| Crystal | Symmetry | Theory | Remark | net magnetic moment μ [μB per atom] |
|---|---|---|---|---|
| Cd2Be5Te7 | I-4m2 | r²SCAN+rVV10 | - | 0.00 |
| Ti6VZn3Al18 | R-3 | r2SCAN | the magnetic order is undecided | 0.06 |
| Li13W15N28 | C2/m | r2SCAN | - | 0.00 |
| Mg15Ni16CrO32 | I4/mmm | r²SCAN+U | the magnetic order is undecided | 0.06 |
| Au2CuAl | Pmm2 | PBEsol | - | 0.00 |
| YHf2Re6 | P63/mmc | r2SCAN | - | 0.00 |
| Ag2CdGeS4 | Pna21 | r²SCANh | - | 0.00 |
| TlBa6TiRu4O18 | P-3m1 | r²SCAN+rVV10 | the magnetic order is undecided | 0.00 |
| PbGd8O13 | P21/m | r2SCAN | the magnetic order is undecided | 0.00 |
| TbPtGe | Pnma | r2SCAN | 4f moments left out | 0.00 |
| Fe5Pt4Ge | P4/m | r2SCAN | - | 1.64 |
| K2Cd2AsI3 | P-4m2 | r²SCAN+rVV10 | - | 0.00 |
| Ir6CuBeGa4 | P4mm | r2SCAN | - | 0.00 |
| Pt2Br3F5 | P2/c | rev-vdW-DF2 | - | 0.00 |
| B1 lanthanum arsenide | - | r2SCAN | - | 0.00 |
| CsRbBa3RhTa3O13 | Cmcm | r²SCAN+rVV10 | - | 0.00 |
| NaNb6Ge6Sb6 | Amm2 | r²SCAN+rVV10 | - | 0.00 |
| Ag2Nb3AsS6 | Amm2 | r2SCAN | - | 0.00 |
| Ba3In2O6 | R-3c | HSE06 | - | 0.00 |
| Ba4GaON3 | Pbca | r2SCAN | - | 0.00 |
| Pt3Ag2Au4 | Cm | r²SCAN+rVV10 | - | 0.00 |
| BaIrO5 | P-1 | r²SCAN+rVV10 | - | 0.00 |
| In20Sn3N24 | P31m | r2SCAN | - | 0.00 |
| CsTaW3Te2S6 | P-6m2 | r²SCAN+rVV10 | - | 0.00 |
| Ca4CdO5 | I4/m | r²SCAN+rVV10 | - | 0.00 |
| CaPt | Pnma | r2SCAN | - | 0.00 |
| GaSi3Sb | Cc | r²SCAN+rVV10 | - | 0.00 |
| La2Ni2Ir | Cmce | r2SCAN | - | 0.00 |
| NaC4Bi2Se | P2/m | r²SCAN+rVV10 | - | 0.00 |
| CdZnSeS | P2221 | r2SCAN | - | 0.00 |
| Y18MgMo5O36 | P3 | r²SCAN+U | the magnetic order is undecided | 0.03 |
| In3Hf6N4 | R3m | r2SCAN | - | 0.00 |